DFT results

At the r²SCAN+U level, FeThI4Cl2 in C2/c shows a crystal density of 4.37 g cm⁻³ and an E_compound − E_competing phases of 49 meV atom⁻¹.
According to PBE, CeCo2B6 in Immm has a crystal density of 6.62 g cm⁻³, a cohesive energy E_c of 6.27 eV per atom and a DOS(E_F) of 0.75 per eV per atom.
According to PBE, Zr3Rh3Sn2Si in P-62m has a crystal density of 8.55 g cm⁻³, an E_compound − E_competing phases of 145 meV atom⁻¹, a cohesive energy E_c of 5.92 eV per atom and a DOS(E_F) of 1.01 per eV per atom.
At the PBE level, silicon dioxide in Imm2 shows a crystal density of 1.45 g cm⁻³, an E_compound − E_competing phases of 54 meV atom⁻¹ and a cohesive energy E_c of 6.33 eV per atom. As measured, SiO2 (amorphous) has a cohesive energy of 1851.5 kJ/mol (298 K, enthalpy of atomisation from thermochemical data). As measured, SiO2 (amorphous, fused quartz) has a density of 2200 kg/m³ (298 K).
At the r²SCAN level, NaMoSi2O6 in I41/acd shows a crystal density of 3.41 g cm⁻³, an E_compound − E_competing phases of 58 meV atom⁻¹ and a cohesive energy E_c of 5.86 eV per atom.
According to r²SCAN, YZr5Pb2Se in Amm2 (no spin) has a crystal density of 8.29 g cm⁻³, a cohesive energy E_c of 5.09 eV per atom and a DOS(E_F) of 0.326 per eV per atom.
At the r²SCAN level, ReMnSi in Pnma shows a crystal density of 11.56 g cm⁻³, a cohesive energy E_c of 5.35 eV per atom and a DOS(E_F) of 0.504 per eV per atom.
At the r²SCAN+rVV10 level, KAu3S2 in R-3m shows a crystal density of 6.66 g cm⁻³, an E_compound − E_competing phases of 42 meV atom⁻¹ and a cohesive energy E_c of 3.51 eV per atom.
At the r²SCAN+rVV10 level, T2-MgAl2C2 shows a crystal density of 2.99 g cm⁻³, an E_compound − E_competing phases of -40 meV atom⁻¹ and a cohesive energy E_c of 5.14 eV per atom.
According to r²SCAN, Sr2SbTe in C2/m has a crystal density of 4.83 g cm⁻³, an E_compound − E_competing phases of 59 meV atom⁻¹ and a cohesive energy E_c of 3.65 eV per atom.
According to PBE, BaCaSi in P4/nmm has a crystal density of 3.37 g cm⁻³, an E_compound − E_competing phases of -33 meV atom⁻¹, a cohesive energy E_c of 3.22 eV per atom and a DOS(E_F) of 0.019 per eV per atom.
At the r²SCAN+U level, Li3V5O8 in R-3m shows a crystal density of 4.56 g cm⁻³ and an E_compound − E_competing phases of 0 meV atom⁻¹.
According to r²SCAN, silver copper sulfide in Cmcm has a crystal density of 6.15 g cm⁻³, an E_compound − E_competing phases of 17 meV atom⁻¹ and a cohesive energy E_c of 3.41 eV per atom. Measurements on it find a density of 6.26 g/cm³ (stromeyerite).
According to r²SCAN, YbMgPb in Pnma has a crystal density of 8.30 g cm⁻³, an E_compound − E_competing phases of -91 meV atom⁻¹, a cohesive energy E_c of 2.71 eV per atom and a DOS(E_F) of 0.57 per eV per atom.
At the r²SCAN+U level, Hf2VF10 in Pmmm shows a crystal density of 4.65 g cm⁻³ and an E_compound − E_competing phases of 81 meV atom⁻¹.
At the r²SCAN+rVV10 level, EuCuScS3 in Cmcm shows a crystal density of 5.15 g cm⁻³ and a cohesive energy E_c of 5.21 eV per atom.
According to r²SCAN+U, Li3Mo4O8 in C2 has a crystal density of 5.33 g cm⁻³.
At the r²SCAN level, Cs2PdP2 in Cmcm shows a crystal density of 4.48 g cm⁻³ and a cohesive energy E_c of 3.11 eV per atom.
According to PBEsol, MnFeRu6 in Cmcm has a crystal density of 11.67 g cm⁻³ and a DOS(E_F) of 0.89 per eV per atom.
At the PBE level, FeCo3Rh4 in Im-3m shows a crystal density of 10.13 g cm⁻³, an E_compound − E_competing phases of 146 meV atom⁻¹, a cohesive energy E_c of 5.24 eV per atom and a DOS(E_F) of 1.31 per eV per atom.
According to r²SCAN, ordered Sr0.5Ca0.5HfO3 in P2_1/m has a crystal density of 7.31 g cm⁻³, an E_compound − E_competing phases of 11 meV atom⁻¹ and a cohesive energy E_c of 7.01 eV per atom.
At the r²SCAN level, VW8Os in I4/mmm shows a crystal density of 18.39 g cm⁻³, an E_compound − E_competing phases of 47 meV atom⁻¹, a cohesive energy E_c of 7.67 eV per atom and a DOS(E_F) of 0.60 per eV per atom.
According to r²SCAN, CsFe3Sb5 in P6/mmm has a crystal density of 6.10 g cm⁻³, an E_compound − E_competing phases of 65 meV atom⁻¹, a cohesive energy E_c of 3.13 eV per atom and a DOS(E_F) of 0.44 per eV per atom.
According to rev-vdW-DF2, YCl2F in P6_3/mmc has a crystal density of 3.49 g cm⁻³ and an E_compound − E_competing phases of 21 meV atom⁻¹.
According to r²SCAN, WC-type vanadium mononitride in P-6m2 has a crystal density of 6.36 g cm⁻³, a cohesive energy E_c of 6.09 eV per atom and a DOS(E_F) of 0.102 per eV per atom. In the lab, VN (Fm-3m) shows a density of 6.1 g/cm³ (given as specific gravity). In the lab, VN (rock-salt, Fm-3m) shows a cohesive energy of 6.25 eV per atom.
According to r²SCAN, SmAl2Ge2 in P-3m1 has a crystal density of 5.47 g cm⁻³, an E_compound − E_competing phases of -57 meV atom⁻¹ and a DOS(E_F) of 0.32 per eV per atom.
According to r²SCAN+rVV10, Li5Fe2N4 in I222 has a crystal density of 3.22 g cm⁻³, an E_compound − E_competing phases of 39 meV atom⁻¹ and a cohesive energy E_c of 3.88 eV per atom.
According to r²SCAN, NaMn2AsO in P4mm has a crystal density of 4.14 g cm⁻³, a cohesive energy E_c of 3.69 eV per atom and a DOS(E_F) of 0.016 per eV per atom.
According to PBE, Nb2CAs MAX phase has a crystal density of 7.84 g cm⁻³, an E_compound − E_competing phases of -36 meV atom⁻¹, a cohesive energy E_c of 6.87 eV per atom and a DOS(E_F) of 0.38 per eV per atom. In the lab, it shows a density of 8.025 g/cm³ (theoretical density from lattice parameters).
According to r²SCAN, KZn4P3 in R-3m has a crystal density of 4.10 g cm⁻³, an E_compound − E_competing phases of -8 meV atom⁻¹ and a cohesive energy E_c of 2.52 eV per atom.
According to r²SCAN, NaAg2TaS4 in P-42m has a crystal density of 3.56 g cm⁻³, an E_compound − E_competing phases of 17 meV atom⁻¹ and a cohesive energy E_c of 4.14 eV per atom.
At the r²SCAN+rVV10 level, Ag2FeCl4 in Cmmm shows a crystal density of 4.32 g cm⁻³, an E_compound − E_competing phases of 28 meV atom⁻¹ and a cohesive energy E_c of 3.21 eV per atom.